Simulation summary

## Ta3Mo4 in I4/mmm
optB88-vdW results
density of electronic states g(E) within roughly 0.2 eV on either side of the Fermi level: 0.536 states/eV per atom